First-principles data

We ran DSH on S substituting for Cl in BaVO3Cl (space group Pnma) (1 in 8) and found that its calculated largest gap near EF is 3.369 eV, its calculated energy gap between occupied and unoccupied states is 3.369 eV, its total spin moment ms of the cell is 1 Bohr magnetons and its maximum spin magnetic moment on a single atom is 0.792 Bohr magnetons.